DFT results

Within r2SCAN+D4, α-TeO2 (P41212) is found to have a total magnetic moment per atom of 0.0 μB/atom.
Within r²SCAN, monoclinic Cr2VS4 (No. 8) is found to have a total magnetic moment per atom of 0.0 μB/atom.
Within HSE06, trigonal K2LiScF6 (No. 164) is found to have a total magnetic moment per atom of 0.0 μB/atom.
tetragonal Sr2ScOsO6 (No. 87) was studied in r²SCAN, where its total magnetic moment per atom equals 0.0 μB/atom.
orthorhombic MgIrSi (No. 62) was studied in r²SCAN, where its total magnetic moment per atom equals 0.0 μB/atom.
orthorhombic indium manganite (No. 62) was studied in r2SCAN+U, where its total magnetic moment per atom equals 0.8 μB/atom.
Within r²SCAN, Rb4Na6Cd2O7 (R-3) is found to have a total magnetic moment per atom of 0.0 μB/atom.
Within PBE, ReIr3 (Pm-3m) is found to have a total magnetic moment per atom of 0.0 μB/atom.